Calculated properties

triclinic Fr2Ag3Au3S4 (P-1, triclinic) by PBEsol → density 6.817 g/cm³, mean distance to the nearest neighbour 2.558 Å, lattice constant a 5.867 Å, lattice constant b 8.183 Å, lattice constant c 8.537 Å, mean distance from Ag to its 2 nearest neighbours 2.372 Å
tetragonal HgTlCl (P4/nmm, tetragonal) by LDA → volume 26.6 Å³/atom
MgScNO (P4/mmm), +2.4% uniaxial strain along [001], other dimensions held by HSE06 → computed smallest direct gap 1.986 eV
trigonal BaV2F6 (P-31m, trigonal) by HSE06 (remark: not the ground state) → formation energy -3.50 eV/atom
rhombohedral KLaCs2I6 (R3, rhombohedral), keeping the KLaTl2I6 lattice by r2SCAN → computed smallest direct gap 3.895 eV
tetragonal Cs3RbS2 (P-4m2, tetragonal) by PBEsol → volume 41.8 Å³/atom
tetragonal K4GaI5 (I4, tetragonal) by PBEsol → mean electronic relative permittivity 3.576, long-wavelength refractive index (mean over directions) 1.891, birefringence (extraordinary less ordinary index) 0.025
ScZnRhO4 (Imma), -0.75% biaxial strain in the (100) plane by PBEsol → energy relative to the unstrained cell 0.964 meV/atom, mean in-plane stress, positive in tension -1.843 GPa